Calculated properties

ScVO4 (space group P2/c), neutral V-on-Sc antisite, 48-atom cell; PBEsol; net spin moment of the cell 2 μB; largest spin moment on one atom 0.970 μB